Calculations on P substituting for Si at the coincidence interface of B20 CoSi(001) with Ta-terminated WC-type TaN(0001) (substituting on the most compressed Si site, one solute atom per 1.54 nm², matched at 8:21 surface cells, rotated by 0°, TaN strained by -0.5% and -1.5%) with r2SCAN (remark: not checked against measurements; an idealized interface, with no sites tried inside the TaN; r2SCAN probably overstates its magnetism; the host has moments that may be an artifact; the interface was relaxed in a higher electronic state) yield a segregation energy relative to a substitutional site in bulk CoSi (negative = favorable segregation) of -0.24 eV.